CdGaAlSe4 (space group I-4) by DFT-r2SCAN => crystal density 4.767 g/cc, mean nearest-neighbour (NN) spacing 2.441 Å, unit-cell edge length a 5.817 Å, unit-cell edge length c 10.81 Å, mean distance d_avg of the 4 nearest atoms from the Cd site 2.656 Å
Ga1 Na1 O1 S1 (space group P3m1) by DFT-PBEsol => crystal density 3.456 g/cc, mean nearest-neighbour (NN) spacing 2.145 Å, unit-cell edge length a 3.372 Å, unit-cell edge length c 6.868 Å, mean distance d_avg of the 4 nearest atoms from the Na site 2.530 Å
rocksalt scandium phosphide by DFT-PBE => crystal density 3.369 g/cc, mean nearest-neighbour (NN) spacing 2.655 Å, unit-cell edge length a 5.310 Å, mean distance d_avg of the 6 nearest atoms from the P site 2.655 Å; vs experiment: density 3.28 g/cm³ (X-ray), a = 5.312 Å (NaCl type)
ordered Hf0.5Zr0.5O2 (space group I41md) by DFT-PBEsol => crystal density 7.369 g/cc, mean nearest-neighbour (NN) spacing 2.078 Å, unit-cell edge length a 6.833 Å, unit-cell edge length c 6.443 Å, mean distance d_avg of the 6 nearest atoms from the Zr site 2.098 Å
InBPAs (space group R3m), at 2.5 GPa by DFT-PBE => crystal density 5.435 g/cc, mean nearest-neighbour (NN) spacing 2.151 Å, smallest first-neighbour distance of boron 1.909 Å, largest B–ligand distance in the first coordination shell 2.102 Å, change in cell volume -9.656 %
Ge1 W2 (space group Ibam) by DFT-r2SCAN => crystal density 15.94 g/cc, mean nearest-neighbour (NN) spacing 2.578 Å, unit-cell edge length a 6.050 Å, unit cell dimension b 6.054 Å, unit-cell edge length c 5.009 Å, mean distance d_avg of the 6 nearest atoms from the Ge site 2.578 Å
pyrochlore Y2Mn2O7, uniaxial strain ε = -2.25% along [001] by DFT-PBEsol => crystal density 5.600 g/cc, mean nearest-neighbour (NN) spacing 1.961 Å, smallest first-neighbour distance of oxygen 1.895 Å, largest O–ligand distance in the first coordination shell 2.127 Å, mean ε_trans 0.663 %
K2AgSbCl6 (space group Fm-3m) by DFT-PBEsol => crystal density 3.011 g/cc, mean nearest-neighbour (NN) spacing 2.831 Å, unit-cell edge length a 10.47 Å, mean distance d_avg of the 12 nearest atoms from the K site 3.702 Å
Cd2SSe (space group Cm) by DFT-r2SCAN => crystal density 5.135 g/cc, mean nearest-neighbour (NN) spacing 2.585 Å, unit-cell edge length a 15.69 Å, unit cell dimension b 4.255 Å, unit-cell edge length c 10.12 Å, conventional unit cell angle β 105.3 deg
Cd1 Mg1 S3 Zn1 (space group P3m1) by DFT-PBEsol => crystal density 3.732 g/cc, mean nearest-neighbour (NN) spacing 2.394 Å, unit-cell edge length a 3.964 Å, unit-cell edge length c 9.753 Å, mean distance d_avg of the 4 nearest atoms from the S site 2.433 Å
Cu1 Ir1 (space group P-6m2) by DFT-PBEsol => crystal density 16.27 g/cc, mean nearest-neighbour (NN) spacing 2.632 Å, unit-cell edge length a 2.653 Å, unit-cell edge length c 4.282 Å, mean distance d_avg of the 12 nearest atoms from the Cu site 2.643 Å
CsCl-type titanium aluminide by DFT-PBE => crystal density 3.843 g/cc, mean nearest-neighbour (NN) spacing 2.759 Å, unit-cell edge length a 3.186 Å, shortest interatomic distance involving Al 2.759 Å; vs experiment: TiAl (γ, P4/mmm): density 3.83 g/cm³
C5 Hf3 V1 W1 (space group R3m) by DFT-r2SCAN => crystal density 12.26 g/cc, mean nearest-neighbour (NN) spacing 2.215 Å, unit-cell edge length a 3.169 Å, unit-cell edge length c 38.79 Å, mean distance d_avg of the 6 nearest atoms from the Hf site 2.279 Å
N2 Sc1 Y1 (space group Cm) by DFT-PBE => crystal density 5.109 g/cc, mean nearest-neighbour (NN) spacing 2.310 Å, unit-cell edge length a 11.56 Å, unit cell dimension b 6.683 Å, unit-cell edge length c 5.777 Å, conventional unit cell angle β 109.5 deg
osbornite (titanium nitride) by DFT-PBE => crystal density 5.365 g/cc, mean nearest-neighbour (NN) spacing 2.123 Å, unit-cell edge length a 4.247 Å, mean distance d_avg of the 6 nearest atoms from the Ti site 2.123 Å; vs experiment: density 5.4 g/cm³ (cubic, 293 K), a = 4.24 Å (fcc, bulk)
Co7 Mn1 (space group Pmm2) by DFT-PBE (remark: doubtful) => crystal density 9.011 g/cc, mean nearest-neighbour (NN) spacing 2.456 Å, unit-cell edge length a 2.489 Å, unit cell dimension b 3.996 Å, unit-cell edge length c 8.663 Å, mean distance d_avg of the 12 nearest atoms from the Mn site 2.482 Å